Computed values

Calculations on an O atom (bonded to 3 In; to 4 In without the defect; 2.44 Å from the defect) at an O vacancy (charge 0; the missing O was bonded to 3 In; nearest metals In at 1.6 Å, In at 1.8 Å, In at 2.3 Å, Ga at 3.6 Å and In at 3.8 Å) in amorphous ternary oxide containing indium and gallium in a mole ratio of 3 to 1 with r²SCAN (remark: not checked against measurements; a learned potential made the glass; with the core hole its sign may differ) yield an initial-state O 1s binding-energy shift (relative to its element's mean in the defect-free film) of -0.14 eV and an initial-state O 1s binding-energy shift (relative to the same atom without the defect) of 0.20 eV. With r²SCAN, we obtain for an O atom (bonded to 2 Ga and 2 Zn; 2.86 Å from the defect) at an O vacancy holding one H (charge -1; as H on metal; the missing O was bonded to 2 Ga and 1 Zn; nearest metals Ga at 1.6 Å, Zn at 2.0 Å, Ga at 2.9 Å, Zn at 3.0 Å and Zn at 3.3 Å) in amorphous ternary oxide containing gallium and zinc in a mole ratio of 1 to 5 (remark: not checked against measurements; a learned potential made the glass; metals trap two of the electrons, and in HSE06 such forms are almost never as stable as charge +1; without the cell's charged background, about 0.2 eV higher per unit of positive charge; with the core hole its sign may differ) an initial-state O 1s binding-energy shift (relative to its element's mean in the defect-free film) of 0.48 eV and an initial-state O 1s binding-energy shift (relative to the same atom without the defect) of 0.01 eV. With r²SCAN, we obtain for an O atom (bonded to 3 In and 1 Zn; 2.45 Å from the defect) at two interstitial H from a split H2 (charge 0; as one H on metal and a hydroxyl; the metals nearest to either H are Zn at 1.8 Å, In at 2.0 Å, Zn at 2.5 Å, In at 2.6 Å and In at 2.6 Å) in amorphous ternary oxide containing indium and zinc in a mole ratio of 2 to 1 (remark: not checked against measurements; a learned potential made the glass; with the core hole its sign may differ) an initial-state O 1s binding-energy shift (relative to its element's mean in the defect-free film) of -0.44 eV and an initial-state O 1s binding-energy shift (relative to the same atom without the defect) of -0.31 eV. With r²SCAN, we obtain for interstitial H (charge -1; with two electrons trapped on metals) in amorphous In2O3 (remark: not checked against measurements; a learned potential made the glass; without the cell's charged background, about 0.2 eV higher per unit of positive charge; with the core hole its sign may differ; most sites may ionize in a larger cell; some sites aren't minima in HSE06; most sites include a lasting rearrangement of the glass; most sites are probably less stable than at charge +1) an initial-state O 1s binding-energy shift (averaged over the O other than a hydroxyl's within 4 Å of the defect, relative to the same atoms without it, mean over 35 sites) of -0.03 eV, an initial-state O 1s binding-energy shift (averaged over the O other than a hydroxyl's within 4 Å of the defect, relative to the same atoms without it, lowest of 35 sites) of -0.25 eV and an initial-state O 1s binding-energy shift (averaged over the O other than a hydroxyl's within 4 Å of the defect, relative to the same atoms without it, highest of 35 sites) of 0.24 eV.